compound & symmetry & case & method & remark & result \\
\hline
nitrided SiO2/4H-SiC(11-20) & - & Si atom (bonded to 1 N at 1.89 Å and 2 C at 2.05 to 2.08 Å; 0.0 Å from the defect's centre; 0.4 Å into the 4H-SiC from the interface) at a Si dangling bond (backed by two C and one N) (charge -1; 0.4 Å into the 4H-SiC from the interface) in a stack & PBEsol ΔSCF on HSE06 geometries & atoms' shifts narrowly missed their lab check; one small model of the interface; the frozen core made Si's shifts 12% too large in test molecules & EB(Si 2p) − ⟨EB⟩(Si 2p inside defect-free 4H-SiC) -1.42 eV; Si 2p ΔBE (initial-state part, ref. mean BE inside 4H-SiC without the defect) -1.49 eV; final-state (FS) part of the silicon 2p photoemission line shift from the interior average of the 4H-SiC in the absence of the defect 0.07 eV \\
reaction AlH(Me-amd)* → AlH* + Me-amd* on Al-terminated θ-CuAl2(001) & - & Me-amd: N,N'-dimethylacetamidinate & optB88-vdW//rev-vdW-DF2 & this method puts whole depositions too far uphill & ΔE of reaction with adsorbates at infinite separation 0.09 eV \\
electron-induced dipolar dissociation of gaseous SnF3I into SnF3⁻ and I⁺ & - & - & r2SCAN-D4//ωB97X-D3(BJ) & not checked against measurements & minimum energy thermochemically required for the reaction at 0 K 8.83 eV \\
TiN(001)/a-HfO2/TiN(001) MIM structure with 5.2 added oxygen atoms per nm² & - & O atom (bonded to 1 H at 0.97 Å, 1 Ti at 2.00 Å and 1 Hf at 2.39 Å; bonded to the added H; 2.1 Å into the amorphous HfO2 from the electrode's outer plane) at interstitial H (2.4 Å into the amorphous HfO2 from the electrode's outer plane) in a stack & LAK ΔSCF on r2SCAN geometries & atoms' shifts narrowly missed their lab check; one small model of the interface; the stack has a lower, rebuilt form & defect-induced shift in the O 1s binding energy of the same atom 1.87 eV \\
indium gallium zinc oxide & R3m, rhombohedral & Rh_Ga, growth conditions chosen to minimise the dopant's formation energy, chemical potentials of -0.73 eV (Rh) and -3.76 eV (Ga) referenced to the elements & r2SCAN with HSE06 band edges & not checked against measurements & formation energy E_f of the defect with charge +2 for a Fermi level at the top of the valence band -0.45 eV; formation energy E_f of the defect with charge +1 for a Fermi level at the top of the valence band 0.26 eV; formation energy E_f of the defect with charge 0 for a Fermi level at the top of the valence band 1.72 eV; formation energy E_f of the defect with charge -1 for a Fermi level at the top of the valence band 4.60 eV; formation energy for EF in the middle of the band gap 1.72 eV \\
O-adsorbed Cu(110) (θ = 8.4 O/nm², initially adsorbate-free surface) & - & cell area 0.72 nm² & r2SCAN+rVV10 & a rebuilt layer, which a real surface needn't reach & initial-state mean Bader charge of the surface copper atoms that go on to bond 1 added O -0.01 e; average Bader charge on surface Cu atoms with 1 added O, after surface modification 0.19 e; mean interatomic distance, prior to modification, along the Cu–Cu back bonds that stay intact, for surface Cu binding 1 added O 2.512 angstrom; avg. Cu-Cu back bond length, modified surface, intact bonds, surface Cu with 1 added O 2.543 angstrom \\
indium gallium oxide (amorphous, 1 In per 2 Ga) & - & O atom (bonded to 2 In and 1 Ga at 1.86 to 2.18 Å), quenched sample no. 2, free of defects & LAK on r2SCAN geometries & such values missed their lab check; a learned potential made the glass & ¹⁷O QCC (C_Q) 5.01 MHz \\
reaction AlCpCl2* → AlCpCl* + Cl* on Al/Ni-terminated NiAl(110) & - & - & rev-vdW-DF2 & this method puts whole depositions too far uphill & ΔE of reaction with adsorbates at infinite separation 0.25 eV \\
body-centred cubic Mo(110) contact with a 7-atomic-layer rocksalt-structure TaN(111) interlayer, Ta-terminated & - & bottom layer first, near-coincidence cell with 6, 5 and 6 surface unit cells, strain no more than 0.9%, twist angles between neighbouring crystals' close-packed directions θ1 = 19°, θ2 = 19° & PBEsol + Landauer transport & the same calculation in r2SCAN missed its lab check on sharp joins of pure metals; an idealized interface & area-normalized resistance 1.94 fΩ m²; electron reflection coefficient R (mean) 70.4 %; Landauer conductance divided by cross-sectional area 0.3620 ×10¹⁵ S/m² \\
near-interface V_O in a HfO2/SiO2/Si(001) heterostructure & - & 2.6 Å into amorphous SiO2 from interface 4, the lower (001) face of Si against SiO2, site bonded to 2 Si & HSE06 & one site in one model & net spin magnetic moment in charge state +2 0.00 μ_B; shortest Si···Si separation across the vacancy, charge state +2 5.32 angstrom \\
amorphous In-Ga-Zn oxide (In:Ga:Zn = 2:2:1) & - & O atom (bonded to 2 In, 1 Ga and 1 Zn; to 1 In, 1 Ga and 2 Zn without the defect; 3.22 Å from the defect) at interstitial H (charge +1; as a hydroxyl; nearest metals In at 2.5 Å, In at 2.7 Å, In at 2.7 Å, In at 2.7 Å and Zn at 2.7 Å) & r2SCAN & such values missed their lab check; a learned potential made the glass; includes a lasting rearrangement of the glass & ¹⁷O QCC (C_Q) -3.17 MHz; quadrupole asymmetry parameter η 0.57 \\
RuCp2 adsorbed on chlorinated monoclinic HfO2(-111), with 2.3 terminal Cl and 6.9 bridging Cl per nm² & - & intact molecule, surface coverage 0.76 nm^-2 & r2SCAN+rVV10 & not checked against measurements & adsorption energy, negative when adsorption is favourable -0.50 eV \\
H-covered GaN(0001) & - & reaction H* + H* → H2(g) (recombinative desorption) at two neighbouring top atoms (B-H and Ga-H), H on three top atoms in four, 1.05 nm² cell & r2SCAN+rVV10 & - & R(H-H) in the transition-state geometry, new bond 0.89 angstrom; R(B-H) in the transition-state geometry, bond broken 1.61 angstrom; R(Ga-H) in the transition-state geometry, bond broken 2.05 angstrom; lower bound on ν_imag at the transition state 555 cm-1 \\
amorphous In-Ga-Zn oxide (In:Ga:Zn = 1:2:1) & - & O atom (neighbours Ga at 1.82 Å (which has 4 O), Zn at 1.93 Å (4 O), In at 2.18 Å (6 O), Zn at 2.37 Å (5 O)), defect-free, quenched sample 3, 1 eV broadening, energy scale calibrated to ZnO's measured peak & LAK with a full core hole on r2SCAN geometries & not checked against measurements; a learned potential made the glass & O K-edge σ_abs at peak 1 of 4 0.79 Mb; absolute height of the 2nd of 4 peaks in the oxygen K-edge absorption spectrum 0.82 Mb; absolute height of the 3rd of 4 oxygen K-edge absorption peaks 0.94 Mb; O K-edge XAS peak cross-section (peak 4 of 4) 0.35 Mb \\
β-ZrF4 (100) surface & - & ligand transfer F* + SiCl4 → Cl* + SiFCl3, which hands Cl to a top Zr atom (originally bonded to 6 F), cell area 1.54 nm² & r2SCAN+rVV10 & the product has a lower form & product-state length of the new Cl-Zr bond 2.34 angstrom \\
α-gallium oxide & R-3c, rhombohedral & Bi_Ga & DD-RSH-CAM & spin-orbit coupling matters here, and is left out; the host's gap may be too wide & (0/2+) CTL above the VBM 3.33 eV; (0/2+) CTL below the CBM 2.57 eV \\